First-principles data

r²SCAN predicts that Ti substituting for Al at the Σ9 (221)[1-10] symmetric tilt grain boundary in CsCl-type NiAl (substituting on the most compressed Al site, one solute atom per 0.74 nm²) (remark: not checked against measurements) has a segregation energy from substitutional solution in the NiAl bulk (negative when the solute is bound) of -0.19 eV.